Simulation summary

reaction Rh(cyclo[CCH2CH2CHCHCH2CH2CH])(Cp)* → Rh(Cp)* + cyclo[CCH2CH2CHCHCH2CH2CH]* on Rh(100) by harmonic transition-state theory on rev-vdW-DF2 (remark: this method missed its lab check on barriers; an adsorbate's ring lies on the surface, and has nearly left its metal; the barrier may be too low, as DFT didn't follow the whole path; the barrier may be far too high, as the path may not begin at the reactant's lowest pose) → log10 of the rate constant of the forward reaction in s⁻¹ at 200 °C 4.0, log10 of the rate constant of the forward reaction in s⁻¹ at 300 °C 5.6, log10 of the rate constant of the forward reaction in s⁻¹ at 400 °C 6.8
a-In–Ga–Zn–O with cation ratio In:Ga:Zn = 2:3:1, O atom (bonded to 1 In and 2 Ga; 3.95 Å from the defect) at an O vacancy (charge 0; the missing O was bonded to 2 In and 2 Ga; nearest metals Ga at 1.6 Å, In at 2.0 Å, In at 2.2 Å, Ga at 2.2 Å and Zn at 3.5 Å) by LAK on r²SCAN geometries (remark: such values missed their lab check; a learned potential made the glass) → ¹⁷O C_Q 5.45 MHz
Ga vacancy near the interface between SiO2 and GaN(1-100), in the GaN, 0.6 Å away from interface 2, site bonded to 3 nitrogen and 1 oxygen atoms by HSE06 (remark: one site in one model; one charge is only metastable; includes a wider rearrangement of the stack; not converged with the cell's size; this method missed its lab check; includes rebonding) → vertical CTL from q = -1 to q = 0 with respect to the GaN VBM 2.18 eV, energy gained by relaxing the defect in charge state 0 from the geometry of charge state -1 1.18 eV, mass-weighted distortion ΔQ (0/-1) 3.4 amu^½ Å
In-Ga-O in the amorphous phase (In:Ga at. ratio 2:1), Ga atom (with a share of the trapped electrons; neighbours O at 1.88, 1.92 and 1.96 Å; nearest metal In at 2.77 Å; 1.6 Å from the defect) at an O vacancy (charge 0; the missing O was bonded to 2 In and 1 Ga; nearest metals Ga at 1.6 Å, In at 2.0 Å, In at 2.6 Å, In at 3.1 Å and In at 3.4 Å) by HSE06 ΔSCF on r²SCAN geometries (remark: not checked against measurements; a learned potential made the glass) → Ga 2p chemical shift in binding energy, referenced to the average of all Ga sites in the defect-free film -0.53 eV
amorphous form of In2O3, O atom (of a hydroxyl; neighbours In at 2.12 Å (which has 5 O), In at 2.19 Å (6 O); H at 0.988 Å; 0.99 Å from the defect) at interstitial H (charge +1; as a hydroxyl; nearest metals In at 2.5 Å, In at 2.6 Å, In at 2.7 Å, In at 2.8 Å and In at 3.0 Å) by LAK with a full core hole on r²SCAN geometries (remark: such values missed their lab check; a learned potential made the glass) → defect-induced shift of the same atom's O K-edge onset 2.60 eV, change in oxygen K-edge X-ray absorption centroid energy from that of the same atom without the defect 1.05 eV
monoclinic HfO2 [P21/c], S on O's site next to interstitial Li, charge +1, on the O site with 3 Hf at 2.04 to 2.14 Å, atom: Li with 4 O at 1.82 to 2.14 Å, 3 Hf at 2.49 to 2.83 Å and 1 S at 2.68 Å, part of the defect by r²SCAN → Li Bader charge q (ground state) 0.83 e
gaseous Ni(CO)3(CNMe)⁻, doublet, in loosely held pieces, anion of: tricarbonyl(methyl isocyanide)nickel by ωB97X-D3(BJ) → ZPE 1.876 eV
In-Zn-O in the amorphous phase (In:Zn at. ratio 2:1), O atom (bonded to 2 In and 1 Zn; to 3 In and 1 Zn without the defect; 3.68 Å from the defect) at interstitial H (charge -1; as a hydroxyl; nearest metals Zn at 2.5 Å, In at 2.6 Å, In at 2.6 Å, Zn at 2.7 Å and In at 2.9 Å) by r²SCAN (remark: not checked against measurements; a learned potential made the glass; it may ionize in a larger cell; metals trap two of the electrons, and in HSE06 such forms are almost never as stable as charge +1; includes a lasting rearrangement of the glass; without the cell's charged background, about 0.2 eV higher per unit of positive charge; with the core hole its sign may differ) → initial-state O 1s binding energy relative to the average for oxygen in the defect-free film -0.28 eV, change in the atom's initial-state O 1s binding energy on introducing the defect -0.11 eV
adsorbate-free Ge(100) with buckled Ge-Ge dimers in a p(2×2) arrangement, C atom (bonded to H, 2 C and Pt) of intact adsorbed Pt(MeCp)Me3, surface concentration Γ = 0.78 nm⁻² by r²SCAN ΔSCF on r²SCAN+rVV10 geometries (remark: its lab check passed, but had no case like this; partly dissociated, with a bond stretched by over 18%; at best metastable, as a reacted form is lower; less sure, as electrons probably drifted into a level that the hole pulls down) → C 1s core ionization energy (relative to the vacuum level of the surface with no adsorbate, calibrated using one experimental peak) 289.13 eV
a-In–Ga–Zn–O with cation ratio In:Ga:Zn = 3:2:1, In atom (bonded to 6 O at 2.15 to 2.30 Å), quenched sample no. 8, free of defects by r²SCAN (remark: such values missed their lab check, which had only other elements; a learned potential made the glass) → C_Q(¹¹⁵In) 136 MHz, EFG tensor asymmetry 0.06
gaseous SnCl(OH)2, name: chlorodihydroxotin by binary-encounter-Bethe (BEB) theory on G0W0 levels//ωB97X-D3(BJ) (remark: not checked against measurements) → electron-impact TICS at 70 eV 11.1 Å², electron-impact TICS at 100 eV 10.8 Å², electron-impact TICS at 200 eV 8.67 Å², electron-impact TICS at 500 eV 5.12 Å², electron-impact TICS at 1000 eV 3.11 Å²
CaF2 [Fm-3m], Na on Ca's site next to interstitial F, charge 0, Cs symmetry by PBEsol at r²SCAN's lattice (remark: the structure may be metastable in r2SCAN; the structure changed as it relaxed) → d(F–F) (shortest at the defect, 72-site supercell, one k-point) 1.712 Å, average Na–F bond length (3 bonds of the defect Na, 72-site supercell, single k-point) 2.215 Å
encounter complex in the gas-phase protolytic reaction of BBr2OCH3 with CH3OH yielding BBr(OCH3)2 and HBr, singlet state by ωB97M-V//ωB97X-D3(BJ) (remark: not checked against measurements) → ΔH_298 with respect to the isolated reactants -34.0 kJ/mol
Si2N2O on Si(001), Si dangling bond (backed by three Si, a centre of the Pb family) with added Cl near the interface, 0.9 Å into the Si from interface 1 by HSE06 (remark: one site in one model) → spin-only total magnetic moment of the supercell, charge state 0 0.00 μ_B, shortest interatomic distance from the Cl atom to a bonded neighbour, Si, charge state 0 2.093 Å, net atomic charge on the Cl atom from IAO population analysis, charge state 0 -0.22 e
Ga-Zn-O in the amorphous phase (Ga:Zn at. ratio 1:1), Ga atom (bonded to 4 O; 3.78 Å from the defect) at interstitial H (charge -1; as a hydroxyl; nearest metals Zn at 2.4 Å, Ga at 2.4 Å, Zn at 2.4 Å, Zn at 2.6 Å and Ga at 3.2 Å) by LAK on r²SCAN geometries (remark: such values missed their lab check; a learned potential made the glass; metals trap two of the electrons; includes a lasting rearrangement of the glass) → ⁷¹Ga quadrupolar coupling constant C_Q -13.9 MHz
H-terminated Si(110) (apart from the reaction site), band of the Si-H stretch of SiH bonded to three Si (2 modes per cell) at the reacting site after the step SiHCl3(g) → SiHCl2* + Cl* (at two bonded surface atoms (bare Ge and bare Ge)), simulation cell of 1.3 nm² by rev-vdW-DF2 (remark: the product may have lower forms) → bond length averaged over the stretching bonds 1.501 Å
amorphous In-Ga-Zn oxide (In:Ga:Zn = 1:4:1), O atom (of a hydroxyl; neighbours Ga at 1.91 Å (which has 5 O), In at 2.22 Å (5 O), Ga at 2.30 Å (5 O); H at 1.022 Å; 1.02 Å from the defect) at interstitial H (charge +1; as a hydroxyl; nearest metals Ga at 2.3 Å, In at 2.5 Å, In at 2.5 Å, Ga at 2.6 Å and Ga at 2.8 Å) by r²SCAN with half a core hole (remark: such values missed their lab check; a learned potential made the glass) → defect-induced shift of the same atom's O K-edge onset 1.46 eV, change in oxygen K-edge X-ray absorption centroid energy from that of the same atom without the defect 1.16 eV
NH3* dissociation into NH2* + H* on ScSi(010) (Sc/Si termination, c < a < b setting) by optB88-vdW//rev-vdW-DF2 (remark: the same calculation in rev-vdW-DF2 missed its lab check) → activation energy (Ea) relative to the adsorbed reactant state 1.07 eV, apparent activation energy relative to the gas-phase reactant 0.02 eV
ditantalum nitride [P-31m, trigonal], vacancy-mediated Ga diffusion, substituting for Ta, as a complex with a vacant Ta site by RPBE on r²SCAN geometries (remark: not checked against measurements) → solute–vacancy binding enthalpy at 0 K (positive when the pair is bound) 0.63 eV
gas-phase dissociative ionization e⁻ + In(NH2)(NHtBu)2 → In(NH2)(NHtBu) + NHtBu⁺ (rearranged) + 2 e⁻ by B2GP-PLYP-D3(BJ)//ωB97X-D3(BJ) (remark: not checked against measurements) → 0 K thermochemical limit for the reaction 7.75 eV
bare RuO2(110), ordered monolayer of the sulfonic acid C8H18O3S (R-SO3H → RSO3* + H*, R = octyl, H* on a surface anion), 5.1 molecules per nm², 2 per cell by rev-vdW-DF2 (remark: not checked against measurements; r2SCAN+rVV10's magnetism here may be an artefact; not every molecule is bonded to the surface; protons moved, so the layer isn't quite the equation's product; without spin, though the layer may be magnetic) → per-molecule reaction energy ΔEr (from the uncoated surface and gaseous reactant, ΔEr < 0 favorable) -2.52 eV, area-normalised energy of reaction between the uncoated substrate and the vapour (negative when exothermic) -12.9 eV/nm²
silver [Fm-3m, cubic], Cu_Ag at the ISF on the (111) plane, ΔE = E(site) − E(bulk site) by r²SCAN (VASP) (remark: not checked against measurements) → segregation energy in a hexagonally stacked layer 1.2 Å from the fault centre 0.007 eV, site energy at 3.6 Å from the fault center (cubic stacking) 0.004 eV, site energy at 5.9 Å from the fault center (cubic stacking) 0.001 eV, site energy at 10.7 Å from the fault center (cubic stacking) 0.001 eV
Ca,Ta-codoped polar orthorhombic Hf0.5Zr0.5O2 (Pca2₁) with 6.25% Ca and 12.5% Ta on the cation sites, σ = 0, Hf13Zr13Ta4Ca2O64 SQS (one configuration), homogeneous P reversal through Pbcm, O anions traversing the metal planes by HSE06 on r²SCAN+rVV10 geometries → calculated band gap (at the transition state) 4.75 eV
rs-AlN with 16.7 cation% Mg and 16.7 cation% Ge, σ = 0, single SQS configuration, Al32Mg8Ge8N48 by HSE06 on r²SCAN+rVV10 geometries (remark: the same calculation in r2SCAN+rVV10 missed its lab check) → ΔE relative to wurtzite 341.7 meV per formula unit